Simulation summary

| Compound | Symmetry | Case | Theory | Remark | Change in relaxed work of separation per Bi atom (bulk-to-surface segregation energy, negative if embrittling) [eV] | Relative change in relaxed work of separation with respect to the pure crystal [%] | Relaxed work of separation W_sep (both surfaces combined) [J/m2] |
|---|---|---|---|---|---|---|---|
| aluminum nitride | P63mc, no. 186 | (10-10) cleavage with Bi replacing N atoms at the fracture plane, wurtzite structure, 1.62 Bi per nm² or 1 per 4 primitive cells of the plane, neutral cell, cut between atomic planes 1.79 Å apart, with Al and N outermost on both sides | HSE06 on r²SCAN geometries | not checked against measurements; may depend on the slab's thickness | -7.73 | -42.9 | 2.67 |